DFT results

Calculations on orthorhombic HfTe5 (Cmcm) with r2SCAN meta-GGA yield a formation energy per atom of -0.52 eV atom⁻¹.

Calculations on tetragonal HgO (P41) with r²SCAN+D4 yield a formation energy per atom of -0.37 eV atom⁻¹. When HgO (montroydite, Pnma) is measured, the formation enthalpy is -21.7 kcal/mol (red form).

Calculations on hexagonal Al3AsS6 (P63) with r2SCAN meta-GGA yield a formation energy per atom of -0.94 eV atom⁻¹.

With r²SCANh, we obtain for monoclinic HgZn4Si5As10 (C2) a formation energy per atom of -0.25 eV atom⁻¹.